DFT results

LDA gives Ga<sub>2</sub>Ge<sub>2</sub>O<sub>7</sub> in Fd-3m, no. 227 a hole effective mass (harmonic mean over directions) of 1.485 m_e.